Calculated properties

4H-silicon carbide, complex of aluminum replacing silicon and magnesium replacing silicon, 4H polytype, charge -1, spin 1, on the hexagonal site of Si and the quasi-cubic site of Si, about Cs symmetry, nucleus: Si with 4 C at 1.82 to 1.90 Å, 1.82 Å from the atom with the most spin, mean of 2 alike; r²SCAN on HSE06 geometries (remark: the isotropic part lacks core polarization); ²⁹Si Fermi contact term 13.9 MHz; anisotropic ²⁹Si hyperfine constant b (A∥ = a + 2b) 0.29 MHz
Si (silicon), complex of platinum on a lattice site and zinc on a lattice site, charge -1, spin 1/2, about Cs symmetry, nucleus: Si with 4 Si at 2.35 to 2.36 Å, 3.92 Å from the atom with the most spin, mean of 2 alike; HSE06 (remark: sensitive to the k-mesh; rough, as it's sensitive to the k-mesh; the isotropic part lacks core polarization); ²⁹Si Fermi contact term -25.2 MHz; anisotropic ²⁹Si hyperfine constant b (A∥ = a + 2b) -4.06 MHz
zinc-blende SiGe, niobium replacing silicon, an ordered alloy, charge 0, spin 1/2, about D2d symmetry, nucleus: Si with 4 Ge at 2.39 to 2.40 Å, 7.85 Å from the atom with the most spin, mean of 8 alike; HSE06 (remark: the isotropic part lacks core polarization); ²⁹Si Fermi contact term -0.73 MHz; anisotropic ²⁹Si hyperfine constant b (A∥ = a + 2b) 0.09 MHz
low quartz (silica), complex of carbon replacing oxygen and the potassium interstitial, charge 0, spin 1/2, about C1 symmetry, nucleus: Si with 3 O at 1.61 to 1.62 Å and 1 C at 1.82 Å, 1.82 Å from the atom with the most spin; PBEsol on HSE06 geometries (remark: the isotropic part lacks core polarization); ²⁹Si Fermi contact term 39.2 MHz; anisotropic ²⁹Si hyperfine constant b (A∥ = a + 2b) -1.07 MHz
β-silicon nitride (P6₃/m), iridium interstitial, charge +1, spin 1, about S6 symmetry, nucleus: Si with 4 N at 1.72 to 1.76 Å, 3.47 Å from the atom with the most spin, mean of 6 alike; DD-PBE0 on HSE06 geometries (remark: the isotropic part lacks core polarization); ²⁹Si Fermi contact term 1.84 MHz; anisotropic ²⁹Si hyperfine constant b (A∥ = a + 2b) -0.30 MHz